r2SCAN run on monoclinic NbV5C3 (C2/m) finished: plasma frequency = 3.49 eV, rms Fermi velocity = 2.88 ×10⁵ m/s, resistivity times mean free path = 12.3 ×10⁻¹⁶ Ω m², lowest plasma frequency = 3.22 eV, highest plasma frequency = 3.79 eV, resistivity times mean free path along best axis = 10.8 ×10⁻¹⁶ Ω m²
r2SCAN run on monoclinic Zr2CuAl3 (Cm) finished: states at the Fermi level per eV per atom of its element (Zr 4d) = 0.76, states at the Fermi level per eV per atom of its element (Cu 3d) = 0.099, states at the Fermi level per eV per atom of its element (Al 3p) = 0.13
r2SCAN run on Rh2Se3 (R-3c) finished: field gradient Vzz (Rh) = 1.39 ×10²¹ V/m², field gradient's asymmetry (Rh) = 0.00, field gradient Vzz (Se) = -11.6 ×10²¹ V/m², field gradient's asymmetry (Se) = 0.28
r2SCAN run on hexagonal YNi3Al2 (P6/mmm) finished: mean Bader charge (Y) = 1.68 e, mean Bader charge (Ni) = -1.56 e, mean Bader charge (Al) = 1.50 e